Task: estimate the transition-state theory on HSE06-D3(BJ)//r2SCAN+rVV10 result for the reaction C11H19O2* + H2 → Hthd + H* at a full inhibitor layer of 2,2,6,6-tetramethyl-3,5-heptanedione (enol) (bound by Hthd + OH* → C11H19O2* + H2O; 1.4 per nm²) on amorphous SiO2 with 4.1 OH per nm² (1.45 nm² cell, gas at 10 Pa) (remark: r2SCAN+rVV10 missed its lab check on layers' densities and losses; one patch of a glass that a learned potential made; the loss may only thin the layer; the reference surface relaxed to a lower form; the slab has a lower form).
Answer: lg(r_net / s⁻¹) per site, competing pathways excluded, T = 150 °C -20.6, lg(r_net / s⁻¹) per site, competing pathways excluded, T = 250 °C -16.2, lg(r_net / s⁻¹) per site, competing pathways excluded, T = 350 °C -13.2 and lg(r_net / s⁻¹) per site, competing pathways excluded, T = 450 °C -11.1

Q: What does transition-state theory on ωB97M-V//r2SCAN+rVV10 give for the reaction [C4H10O3Si]H* + HfCl4 → [C4H10O3Si]HfCl3* + HCl at a full inhibitor layer of butyltrihydroxysilane (bound by Si(nBu)(OH)3 + NH2* → SiC4H11O3* + NH3; 3.4 per nm²), less one molecule per cell, on amorphous Si3N4 with 4.3 NH2 and 4.3 NH per 100 Å² of surface (at a gas pressure of 10 Pa, in a 1.16 nm² simulation cell) (remark: not checked against measurements; its edge-sharing tetrahedra may be unusually reactive; no saddle was found; one patch of a glass that a learned potential made; the products lie above the transition state; the reference layer relaxed to a lower form; the slab has a lower form; with estimated vibrations)?
A: The lg(r_net / s⁻¹) per site, competing pathways excluded, T = 150 °C is 1.1, the lg(r_net / s⁻¹) per site, competing pathways excluded, T = 250 °C is 3.6 and the lg(r_net / s⁻¹) per site, competing pathways excluded, T = 350 °C is 4.1.